Computed values

In8P3As4Sb [Pm] by AM05 -> formation energy -0.18 eV/atom
HfMnCuRh [F-43m] by PBEsol -> formation energy -0.20 eV/atom
Bi2Ba3O5Se [P4/mmm, No. 123] by LAK (remark: doubtful: it includes the strain energy of another functional's geometry) -> formation energy -2.06 eV/atom
AlAg2BSe4 [I-4, No. 82] by r2SCAN -> formation energy -0.43 eV/atom
SnAu2Ag2Sb [P4mm, No. 99] by OFR2 -> formation energy -0.05 eV/atom
AgLaOSe [P4/nmm, No. 129] by r2SCAN+D3(BJ)-ATM -> formation energy -2.24 eV/atom
WSi3O8 [Immm] by vdW-DF2 (remark: doubtful: it includes the strain energy of another functional's geometry) -> formation energy -2.37 eV/atom
Zr3HfN [Pm-3m, No. 221] by TM -> formation energy -0.77 eV/atom
GaBP2 [P-4m2, No. 115] by PBEsol -> formation energy -0.21 eV/atom
B3As2Sb [P3m1] by RPA@r2SCAN -> formation energy 0.03 eV/atom
ordered ScNbSn0.25Ge0.75 [I4mm, No. 107] by AM05 (remark: doubtful: it includes the strain energy of another functional's geometry) -> formation energy -0.61 eV/atom
TiNbTaSi6 [P2, No. 3] by r2SCAN -> formation energy -0.52 eV/atom
Y4Zr [I4/m] by r2SCAN -> formation energy 0.11 eV/atom
Ca2Mn3As2O2 [I-4m2] by vdW-DF (remark: doubtful: it includes the strain energy of another functional's geometry) -> formation energy -1.53 eV/atom
NaRb4NBr2 [R-3m] by MACE-MPA-0 (machine-learned potential) (remark: doubtful: it relaxed to a cell whose proportions differ from the given one's by over 8%) -> formation energy -0.59 eV/atom
GaIn6Sb2As5 [R3m, No. 160] by PET-OMAD-S (machine-learned potential) -> formation energy -0.16 eV/atom
ordered In0.25Ga0.75As0.75Sb0.25 [Pm, No. 6] by r2SCAN -> formation energy -0.34 eV/atom
Mo3HfC2N2 [P3m1, No. 156] by r2SCAN -> formation energy -0.40 eV/atom
CdNaSb [P4/nmm, No. 129] by LDA -> formation energy -0.34 eV/atom
LiSrSb [P-6m2, No. 187] by RPA@r2SCAN -> formation energy -1.01 eV/atom
ZnSnSe2 [P63mc, No. 186] by rev-vdW-DF2 -> formation energy -0.43 eV/atom
ordered Mg0.25Cd0.5Hg0.25S0.25Se0.75 [Pm, No. 6] by MACE-MPA-0 (machine-learned potential) -> formation energy -0.68 eV/atom
SnMg2Te3 [Immm, No. 71] by MS0 -> formation energy -0.63 eV/atom
PtHf4S6Se4 [P3m1, No. 156] by PET-MAD-S 1.6+D3(BJ) (machine-learned potential) -> formation energy -1.51 eV/atom